{"compound": "Ag3In2GaSe6", "space_group": "C2", "system": "temperature: 300", "method": "HSE", "c-axis lattice thermal conductivity at 300 K from the Boltzmann transport equation with HSE06 [W/(m K)]": 1.18}
{"compound": "Cu2ZnSiTe4", "space_group": "I-4", "system": "temperature: 300", "method": "HSE", "c-axis lattice thermal conductivity at 300 K from the Boltzmann transport equation with HSE06 [W/(m K)]": 6.33}